{"formula": "one lithium atom on an unsupported GaSe monolayer with one selenium vacancy on the upper side", "xc": "rev-vdW-DF2 on r²SCAN+rVV10 geometries", "remark": "not checked against measurements", "permeation barrier through the sheet from the upper side, relative to the adsorption site where the atom lands [eV]": 0.93, "penetration barrier from below, relative to the landing site [eV]": 1.09}
{"formula": "decomposition of adsorbed W(C2H4)F5 to adsorbed WF5 and adsorbed C2H4 on the W(110) surface", "xc": "RPBE//rev-vdW-DF2", "remark": "this method puts whole depositions too far uphill; a bond is so stretched that an adsorbate may be little more than its pieces", "ΔE_r (each adsorbed species calculated separately) [eV]": -1.33}
{"formula": "clean (110) surface of molybdenum", "case": "Cl atom (bonded to 3 Mo of the surface) of reacted SiMe3Cl (split into C3H9Si (on Mo) and Cl (on Mo)), adsorbed at a surface density of 0.89 × 10¹⁴ per cm²", "xc": "r²SCAN+rVV10", "remark": "other products may be lower", "shortest Cl–Mo bond length to the surface [Å]": 2.51, "longest Cl–Mo bond length to the surface [Å]": 2.58, "perpendicular height above the outermost heavy atom of the adsorbate-free substrate [Å]": 1.9}
{"formula": "a-SiO2 with a surface OH coverage of 4.1 per nm²", "case": "reaction C4H7O2* + H* → C3H8 + CO2* at a full inhibitor layer of butanoic acid (bound by nPrCOOH + OH* → C4H7O2* + H2O; 3.4 per nm²), simulation cell cross-section 1.45 nm²", "xc": "transition-state theory on r²SCAN+rVV10", "remark": "this method missed its lab check on layers' densities and losses; a higher saddle may lie on the way; one patch of a glass that a learned potential made; the slab has a lower form; with estimated vibrations", "forward activation energy from the Arrhenius equation at 250 °C [eV]": 3.53, "decadic logarithm of the prefactor k_0 (in s⁻¹) for the forward step at 250 °C": 13.5, "log10 k_fwd (k_fwd in s⁻¹) at 250 °C": -20.5, "lg(k_rev/s⁻¹), T = 250 °C": 6.2}
{"formula": "otherwise H-covered Si(001)-2×1 with rebonded SB steps", "case": "reaction SiH2Cl2(g) → SiHCl2* + H* (dissociative adsorption; SiHCl2 goes to the Ge atom and H to the Si atom) at two neighbouring rebonded atoms at a step's foot (bare Si and bare Ge), 4.73 nm² cell", "xc": "HSE06-D3(BJ)//r²SCAN+rVV10", "remark": "not checked against measurements", "pre-reaction adsorption energy, negative when bound [eV]": -0.55, "overall reaction energy, from the separated reactants to the product [eV]": -2.64}
{"formula": "atomic Br adsorbate on the Si-terminated HfSi(210) slab (bulk lattice parameters b < c < a)", "xc": "optB88-vdW//rev-vdW-DF2", "remark": "the same calculation in rev-vdW-DF2 missed its lab check on binding energies", "harmonic free energy of adsorption at 10 Pa and 200 °C [eV]": -2.58, "harmonic free energy of adsorption at 10 Pa and 300 °C [eV]": -2.38, "harmonic free energy of adsorption at 10 Pa and 400 °C [eV]": -2.18}
{"formula": "system of two uncharged In atoms in free space", "case": "head-on approach along the lowest potential curve found, at the stated c.m. energy", "xc": "scalar-relativistic r²SCAN", "remark": "not checked against measurements", "apsis of the collision at 1000 eV [Å]": 0.721, "apsis of the collision at 3000 eV [Å]": 0.522}
{"formula": "alpha-titanium", "sg": "P63/mmc", "case": "O_{i}, in the lowest-lying minimum on its diffusion path", "xc": "r2SCAN", "remark": "the same calculation in PBEsol missed its lab check", "lowest principal elastic dipole moment (positive sign: defect expands the lattice) [eV]": 2.0, "middle principal value of the elastic dipole tensor P_ij (positive = expands the crystal) [eV]": 2.0, "maximum eigenvalue of the elastic dipole tensor P_ij (positive = expansive) [eV]": 3.7}
{"formula": "bare MgO(100)", "case": "etch step *Mg + *OH + HBr(g) → *Mg-Br + H2O(g) (HBr turning OH into H2O; once the site has reacted with 1 HBr), 1.41 nm² cell", "xc": "HSE06-D3(BJ)//r²SCAN+rVV10", "calculated HOMO–LUMO gap of the thin slab before the step, including surface states [eV]": 4.47, "vacuum-referenced highest occupied eigenvalue of the slab prior to the step [eV]": -6.67, "slab conduction band minimum (CBM) including surface states, relative to vacuum, before reaction [eV]": -2.19, "calculated electronic band gap of the thin slab in the transition structure, with surface states included [eV]": 4.32, "calculated E_LUMO − E_HOMO of the reacted thin slab (surface states counted, any gas product removed) [eV]": 3.77, "position of the slab's highest occupied electronic level after the step and loss of any gaseous product (vacuum level set to zero) [eV]": -6.27}
{"formula": "β-Ga2O3(010) slab with a fluorinated surface holding 11.6 F per nm²", "case": "reaction GaBr2* + F* + SiBr4(g) → GaBr3* + SiFBr3(g) at a top Ga atom (originally bonded to 3 F and 2 O), 1.37 nm^2 surface supercell", "xc": "rev-vdW-DF2//r²SCAN+rVV10", "remark": "not checked against measurements; a state may be metastable; the surface is metastable, as it has a lower form", "ligand uptake energy (negative = exothermic) [eV]": -0.40}
{"formula": "amorphous InGaZnO_x (In/Ga/Zn molar ratio 2/3/1)", "case": "O atom (bonded to 1 In and 2 Ga; 2.69 Å from the defect) at interstitial H (charge -1; as a hydroxyl; nearest metals Ga at 2.5 Å, In at 2.5 Å, Ga at 2.6 Å, Ga at 3.0 Å and Ga at 3.0 Å)", "xc": "LAK on r²SCAN geometries", "remark": "such values missed their lab check; a learned potential made the glass; it may ionize in a larger cell; metals trap two of the electrons, and in HSE06 such forms are almost never as stable as charge +1", "NQCC C_Q for ¹⁷O [MHz]": 5.04}
{"formula": "amorphous InGaZnO_x (In/Ga/Zn molar ratio 1/2/1)", "case": "O atom (bonded to 2 In and 1 Ga; 2.89 Å from the defect) at an O vacancy holding one H (charge -1; as H on metal; the missing O was bonded to 2 In and 1 Ga; nearest metals Ga at 1.6 Å, In at 1.9 Å, In at 2.3 Å, In at 3.2 Å and Zn at 3.3 Å)", "xc": "r2SCAN", "remark": "not checked against measurements; a learned potential made the glass; metals trap two of the electrons, and in HSE06 such forms are almost never as stable as charge +1; without the cell's charged background, about 0.2 eV higher per unit of positive charge; with the core hole its sign may differ", "initial-state O 1s core-level shift (CLS) from the mean O binding energy in the defect-free film [eV]": -0.20, "initial-state O 1s core-level shift (CLS) from the same atom's binding energy in the pristine structure [eV]": 0.14}